Experimentally, YN (Fm-3m) has a density of 5.887 g/cm³ (X-ray) and a = 4.877 Å (NaCl type, 296 K). rock-salt yttrium nitride (#225) was studied in PBEsol, where its ρ equals 5.973 g/cm3, its mean nearest-neighbour (NN) spacing equals 2.428 Å, its lattice parameter a equals 4.855 Å and its mean distance d<sub>avg</sub> of the 6 nearest atoms from the Y site equals 2.428 Å.